DFT results

[PBEsol ΔSCF on r²SCAN+rVV10 geometries] hydroxylated α-Al2O3(0001), with 15.3 bridging OH per nm², surface O atom (bonded to H and 2 Al, and to Al of the adsorbate; donating 2 H bonds to O; level with the adsorbate-free surface's top heavy atom; one of 2 alike) beside the adsorbed product of the step O-AlMe2* → O-Al(CH2)* + CH4 (earlier: AlMe3 monomer binds at O-H and loses Me as CH4), coverage 0.73 per nm² (remark: its lab check passed, but had no case like this; the product may have lower forms): core-level O 1s binding energy (from the vacuum level of the adsorbate-free surface, calibrated to one measured line) = 536.04 eV, core-level O 1s binding-energy shift (relative to the substrate's own line) = 1.70 eV
[r²SCAN ΔSCF on r²SCAN+rVV10 geometries] hydroxylated (0001) surface of wurtzite ZnO with 5.6 bridging OH groups per nm², surface O atom (bonded to H and 2 Zn; accepting an H bond from O; 0.2 Å above the adsorbate-free surface's top heavy atom) beside intact adsorbed SiF4, coverage 0.92 per nm² (remark: its lab check passed, but had no case like this; the slab has an unscreened polarization field; the slab's own field lowers the top's lines by roughly 0.2 eV against the substrate's; a bond of the surface opens): core-level O 1s binding energy (from the vacuum level of the adsorbate-free surface, calibrated to one measured line) = 534.67 eV, core-level O 1s binding-energy shift (relative to the substrate's own line) = 1.39 eV, initial-state part of the O 1s shift (relative to the substrate's own line) = 0.30 eV
[r²SCAN ΔSCF on r²SCAN+rVV10 geometries] dried a-SiO2 slab with a free OH coverage of 1.4 nm⁻² and strained Si exposed at the surface, surface O atom (bonded to 2 Si, and to Hf of the adsorbate; 0.5 Å below the adsorbate-free surface's top heavy atom) beside intact adsorbed HfCp2Cl2, coverage 0.69 per nm² (remark: its lab check passed, but had no case like this; one small patch, and a learned potential made the glass; the surface is metastable, as it has a lower form): core-level O 1s binding energy (from the vacuum level of the adsorbate-free surface, calibrated to one measured line) = 537.40 eV, core-level O 1s binding-energy shift (relative to the substrate's own line) = -0.77 eV, initial-state part of the O 1s shift (relative to the substrate's own line) = 0.18 eV, final-state (screening) part of the O 1s shift (relative to the substrate's own line) = -0.95 eV
[HSE06 ΔSCF on r²SCAN+rVV10 geometries] HfO2 (amorphous, 6.7 surface F per nm²), O atom (bonded to C) of intact adsorbed CO2, coverage 0.84 per nm² (remark: its lab check passed, but had no case like this; one small patch, and a learned potential made the glass; the surface is metastable, as it has a lower form; a bond of the surface opens; less sure, as electrons probably drifted into a level that the hole pulls down): core-level O 1s binding energy (from the vacuum level of the adsorbate-free surface, calibrated to one measured line) = 541.36 eV, core-level O 1s binding-energy shift (relative to the substrate's own line) = 5.73 eV
[PBEsol ΔSCF on r²SCAN+rVV10 geometries] OH-terminated m-ZrO2(-111) (4.5 bridging OH nm⁻²), O atom (bonded to H and O, and to Zr of the surface; donating an H bond to O) of intact adsorbed H2O2, coverage 0.75 per nm² (remark: its lab check passed, but had no case like this; at best metastable, as a reacted form is lower; a bond of the surface opens; less sure, as electrons probably drifted into a level that the hole pulls down): core-level O 1s binding energy (from the vacuum level of the adsorbate-free surface, calibrated to one measured line) = 538.04 eV, core-level O 1s binding-energy shift (relative to the substrate's own line) = 3.21 eV
[LAK ΔSCF on r²SCAN geometries] Ti3AlC(001)/a-HfO2/Ti3AlC(001) stack, O atom (bonded to 1 Ti at 2.04 Å, 2 Hf at 2.12 to 2.20 Å and 1 La at 2.51 Å; bonded to the added La; 2.1 Å into the amorphous HfO2 from the electrode's outer plane) at La on Hf's site (2.7 Å into the amorphous HfO2 from the electrode's outer plane) in a stack (remark: atoms' shifts narrowly missed their lab check; one small model of the interface; the stack's own moments are left out; the oxide's binding energies are probably too high): core-level O 1s binding energy (from the Fermi level, calibrated to one measured line) = 531.24 eV
[r²SCAN ΔSCF on r²SCAN+rVV10 geometries] TiO2(001) (anatase, hydroxylated, terminal OH at 4.7 nm⁻²), surface O atom (bonded to H and Ti, and to Ti of the adsorbate; donating an H bond to O; 0.1 Å above the adsorbate-free surface's top heavy atom) beside reacted Ti(NMe2)4 (turned into C8H25N4Ti (with H from the slab, on O)), coverage 0.78 per nm² (remark: its lab check passed, but had no case like this; the real surface's full reconstruction is left out; other products may be lower): core-level O 1s binding energy (from the vacuum level of the adsorbate-free surface, calibrated to one measured line) = 536.31 eV, core-level O 1s binding-energy shift (relative to the substrate's own line) = 0.66 eV, initial-state part of the O 1s shift (relative to the substrate's own line) = -0.02 eV, final-state (screening) part of the O 1s shift (relative to the substrate's own line) = 0.68 eV
[r²SCAN ΔSCF on r²SCAN+rVV10 geometries] hydroxyl-covered hexagonal La2O3(0001) bearing 10.0 OH groups per square nanometer, O atom (in C5H7O2; bonded to C, and to 2 La of the surface) of reacted acetylacetone (enol) (split into C5H7O2 (on La) and H (on O)), coverage 0.83 per nm² (remark: its lab check passed, but had no case like this; one of several forms of this termination; the surface is metastable, as it has a lower form; other products may be lower; a little less sure, as it converged slowly): core-level O 1s binding energy (from the vacuum level of the adsorbate-free surface, calibrated to one measured line) = 535.33 eV
[r²SCAN ΔSCF] orthorhombic Hf0.5Zr0.5O2 sandwiched between two TiN(111) electrodes, added O atom (bonded to 6 Ti at 2.13 to 2.25 Å; 1.2 Å into the electrode from the electrode's outer plane that the polarization points towards) at O on N's site (1.2 Å into the electrode from the electrode's outer plane that the polarization points towards) in a stack (remark: atoms' shifts narrowly missed their lab check; one small model of the interface; the stack's own moments are left out): core-level O 1s binding energy (from the Fermi level, calibrated to one measured line) = 531.80 eV
[PBEsol ΔSCF on r²SCAN+rVV10 geometries] clean, distorted cubic TaN(100) surface, O atom (bonded to H and C, and to Ta of the surface) of intact adsorbed EtCOOH, coverage 0.65 per nm² (remark: its lab check passed, but had no case like this; the thin slab distorts; the surface is metastable, as it has a lower form; the slab is probably too thin, so it may be 0.4 eV off; at best metastable, as a reacted form is lower): core-level O 1s binding energy (from the Fermi level, calibrated to one measured line) = 533.65 eV
[HSE06 ΔSCF on r²SCAN+rVV10 geometries] amorphous InGaZnO4 surface with OH at an areal density of 6.9 nm⁻², surface O atom (bonded to Ga and In, and to Ga of the adsorbate; 0.4 Å below the adsorbate-free surface's top heavy atom; one of 2 alike) beside the adsorbed product of the step O-H* + O-GaMe2* → (O)2GaMe* + CH4 (earlier: GaMe3 binds at O-H and loses Me as CH4), coverage 0.86 per nm² (remark: its lab check passed, but had no case like this; one small patch, and a learned potential made the glass; the surface is metastable, as it has a lower form; the product may have lower forms): core-level O 1s binding energy (from the vacuum level of the adsorbate-free surface, calibrated to one measured line) = 535.29 eV, core-level O 1s binding-energy shift (relative to the substrate's own line) = 0.75 eV
[PBEsol ΔSCF on r²SCAN+rVV10 geometries] bare MgO(100), surface O atom (bonded to 5 Mg, and to Si of the adsorbate; 0.2 Å above the adsorbate-free surface's top heavy atom) beside intact adsorbed Si(OEt)4, coverage 0.71 per nm² (remark: its lab check passed, but had no case like this): core-level O 1s binding energy (from the vacuum level of the adsorbate-free surface, calibrated to one measured line) = 535.75 eV, core-level O 1s binding-energy shift (relative to the substrate's own line) = 1.71 eV
[r²SCAN ΔSCF on r²SCAN+rVV10 geometries] (OH + H)/Ge(100)-(2×1) (one pair per dimer, all OH on one side of the row), surface O atom (bonded to H, and to Zn of the adsorbate; 0.7 Å below the adsorbate-free surface's top heavy atom) beside reacted ZnEt2 (split into C2H6OZn (with OH from the slab, on O) and C2H5 (on Ge)), coverage 0.78 per nm² (remark: its lab check passed, but had no case like this; other products may be lower): core-level O 1s binding energy (from the vacuum level of the adsorbate-free surface, calibrated to one measured line) = 535.20 eV
[HSE06 ΔSCF on r²SCAN+rVV10 geometries] clean β-Ga2O3(010) surface, surface O atom (bonded to H and 2 Ga; donating an H bond to Cl; 0.9 Å above the adsorbate-free surface's top heavy atom) beside reacted HCl (split into Cl (on Ga) and H (on O)), coverage 0.73 per nm² (remark: its lab check passed, but had no case like this; the surface is metastable, as it has a lower form; other products may be lower): core-level O 1s binding energy (from the vacuum level of the adsorbate-free surface, calibrated to one measured line) = 538.05 eV, core-level O 1s binding-energy shift (relative to the substrate's own line) = 1.76 eV
[r²SCAN ΔSCF on r²SCAN+rVV10 geometries] clean CoSi2(111) with the surface stacking sequence Si/Co/Si, O atom (bonded to C and Ti) of intact adsorbed Ti(OMe)4, coverage 0.91 per nm² (remark: its lab check passed, but had no case like this; the hole is probably overscreened in this small cell): core-level O 1s binding energy (from the Fermi level, calibrated to one measured line) = 531.59 eV
[r²SCAN ΔSCF on r²SCAN+rVV10 geometries] (0001) face of ruthenium with 25% of its hcp hollows filled by oxygen in a 2×2 superstructure, surface O atom (bonded to 3 Ru, and to W of the adsorbate; 0.1 Å above the adsorbate-free surface's top heavy atom) beside intact adsorbed WCl5, coverage 0.99 per nm² (remark: its lab check passed, but had no case like this): core-level O 1s binding energy (from the Fermi level, calibrated to one measured line) = 531.00 eV
[HSE06 ΔSCF on r²SCAN+rVV10 geometries] dimer-reconstructed Si0.5Ge0.5(100) bearing OH on Si and H on Ge in all dimers, in an alternating left-right pattern along the row, surface O atom (bonded to Si, and to Hf of the adsorbate; level with the adsorbate-free surface's top heavy atom) beside reacted Hf(NMe2)4 (turned into C8H25HfN4 (with H from the slab, on O)), coverage 0.82 per nm² (remark: its lab check passed, but had no case like this; one random arrangement of the alloy; other products may be lower): core-level O 1s binding energy (from the vacuum level of the adsorbate-free surface, calibrated to one measured line) = 534.78 eV
[r²SCAN ΔSCF on r²SCAN+rVV10 geometries] clean rutile SnO2(110) surface, surface O atom (bonded to H and 2 Sn; level with the adsorbate-free surface's top heavy atom) beside reacted HCOOH (split into CHO2 (on Sn) and H (on O)), coverage 0.78 per nm² (remark: its lab check passed, but had no case like this; other products may be lower): core-level O 1s binding energy (from the vacuum level of the adsorbate-free surface, calibrated to one measured line) = 538.74 eV, core-level O 1s binding-energy shift (relative to the substrate's own line) = 1.80 eV, initial-state part of the O 1s shift (relative to the substrate's own line) = 0.72 eV, final-state (screening) part of the O 1s shift (relative to the substrate's own line) = 1.08 eV